Computed values

amorphous phase of InGaZnO4 (3 K/ps quench), O atom (bonded to 2 In and 1 Ga; 3.25 Å from the defect) at an O vacancy holding one H (charge -1; as H on metal; the missing O was bonded to 1 In and 2 Ga; nearest metals Ga at 1.6 Å, In at 1.6 Å, Ga at 2.2 Å, In at 3.1 Å and Ga at 3.6 Å); DFT-r2SCAN (remark: not checked against measurements; a learned potential made the glass; metals trap two of the electrons, and in HSE06 such forms are almost never as stable as charge +1; without the cell's charged background, about 0.2 eV higher per unit of positive charge; with the core hole its sign may differ); initial-state chemical shift of the O 1s binding energy from its mean in the defect-free film: -0.37 eV; initial-state O 1s core-level binding energy shift relative to the same atom in the defect-free structure: -0.19 eV